First-principles data

[r²SCAN] ordered MgTe0.2Se0.8 in Immm: a = 3.934 angstrom, length of lattice vector b = 5.586 angstrom, length of lattice vector c = 19.72 angstrom, density = 4.330 g cm⁻³, average nearest-neighbour interatomic distance = 2.728 angstrom